Crystal; Space group; Theory; Remark; Result
MnIrCoSn; F-43m, no. 216; SOGGA11; -; min. optical phonon freq. at Γ (imag. as negative) 147.9 cm^-1
Fe₂Pt₃Co₇; C2/m, no. 12; PBEsol; -; min. optical phonon freq. at Γ (imag. as negative) 85.49 cm^-1
In₂Al₂PSb₃; P-4m2, no. 115; N12; -; min. optical phonon freq. at Γ (imag. as negative) 45.65 cm^-1
PuCo₂; Fd-3m, no. 227; PBEsol; doubtful; min. optical phonon freq. at Γ (imag. as negative) 94.74 cm^-1
Pd₃FePt₄; P4/mmm, no. 123; PBEsol; -; min. optical phonon freq. at Γ (imag. as negative) 45.68 cm^-1
Ta₂PtSiGe; I4/m, no. 87; PBEsol; -; min. optical phonon freq. at Γ (imag. as negative) 49.92 cm^-1
PbCdSnSe₃; P3m1, no. 156; PET-OMAD-S (machine-learned potential); -; min. optical phonon freq. at Γ (imag. as negative) 51.63 cm^-1
Ta₂OsIr₂NiZn₂; P-4m2, no. 115; PET-OMat-S (machine-learned potential); doubtful: it relaxed to a cell whose proportions differ from the given one's by over 8%; min. optical phonon freq. at Γ (imag. as negative) 67.23 cm^-1
CrFeRhGe; F-43m, no. 216; PBEsol; -; min. optical phonon freq. at Γ (imag. as negative) 180.4 cm^-1
SrZnOTe; P6₃mc, no. 186; MACE-MPA-0 (machine-learned potential); -; min. optical phonon freq. at Γ (imag. as negative) 33.66 cm^-1
TiCo₄Cu; F-43m, no. 216; MACE-MPA-0 (machine-learned potential); -; min. optical phonon freq. at Γ (imag. as negative) 85.40 cm^-1
V₃PdN; Pm-3m, no. 221; HSE06; -; min. optical phonon freq. at Γ (imag. as negative) 160.4 cm^-1
Pd₆Cu₂B; Fm-3m, no. 225; PBEsol; -; min. optical phonon freq. at Γ (imag. as negative) -48.67 cm^-1
Nb₈Ti₃AlMo₄; Pm-3m, no. 221; MACE-MPA-0 (machine-learned potential); -; min. optical phonon freq. at Γ (imag. as negative) 113.8 cm^-1
WPt₆Zn; P4/mmm, no. 123; SevenNet-0 (machine-learned potential); -; min. optical phonon freq. at Γ (imag. as negative) 57.88 cm^-1
MnAl6Ga2; P-62m; LDA; -; min. optical phonon freq. at Γ (imag. as negative) 83.27 cm^-1
TiTa₂CrN₄; R3m, no. 160; PET-OMat-S (machine-learned potential); -; min. optical phonon freq. at Γ (imag. as negative) 89.49 cm^-1
ZrTaSe₂Te₂; P-3m1, no. 164; HSE06+D3(BJ); -; min. optical phonon freq. at Γ (imag. as negative) 36.67 cm^-1
Pb₂Be₂S₃Se; R3m, no. 160; MACE-MPA-0+D3(BJ) (machine-learned potential); doubtful: it relaxed to a cell whose proportions differ from the given one's by over 8%; min. optical phonon freq. at Γ (imag. as negative) 13.58 cm^-1
Be2STe; Pmc21; MACE-MPA-0 (machine-learned potential); -; min. optical phonon freq. at Γ (imag. as negative) 76.19 cm^-1
PtCuGaAl; F-43m, no. 216; HSE06; -; min. optical phonon freq. at Γ (imag. as negative) 93.38 cm^-1
Hg₃BeSTe₃; R3m, no. 160; MACE-MPA-0 (machine-learned potential); -; min. optical phonon freq. at Γ (imag. as negative) 20.38 cm^-1
FeAu₂Ga; Fm-3m, no. 225; PET-OMat-S (machine-learned potential); not the ground state; min. optical phonon freq. at Γ (imag. as negative) 81.37 cm^-1
YVSe₄; I4₁/a, no. 88; PET-OMAD-S (machine-learned potential); -; min. optical phonon freq. at Γ (imag. as negative) 30.84 cm^-1
SrCaSnP₂; Cmc2₁, no. 36; PET-MAD-S 1.6 (machine-learned potential); -; min. optical phonon freq. at Γ (imag. as negative) 40.00 cm^-1
MoCo₇; P-6m2, no. 187; LDA; -; min. optical phonon freq. at Γ (imag. as negative) 141.9 cm^-1
AgIn₄I₅; R-3m, no. 166; PET-OMat-S (machine-learned potential); -; min. optical phonon freq. at Γ (imag. as negative) 17.38 cm^-1
BaZrSn₂O₇; C2, no. 5; PBEsol; -; "min. optical phonon freq. at Γ (imag. as negative) -52.57 cm^-1; average high-frequency dielectric constant 4.187; n∞ (orientational average) 2.046"
BaMnSb₂O₈; C2/m, no. 12; MACE-MPA-0 (machine-learned potential); -; min. optical phonon freq. at Γ (imag. as negative) 27.78 cm^-1
PtLi₇; Fm-3m, no. 225; MACE-MPA-0 (machine-learned potential); -; min. optical phonon freq. at Γ (imag. as negative) 70.85 cm^-1
Ba₂SrTa₂O₈; R-3m, no. 166; PET-OMat-S+D3(BJ) (machine-learned potential); -; min. optical phonon freq. at Γ (imag. as negative) -108.1 cm^-1
LuWF₆; Fm-3m, no. 225; PET-MAD-S 1.6 (machine-learned potential); -; min. optical phonon freq. at Γ (imag. as negative) 79.62 cm^-1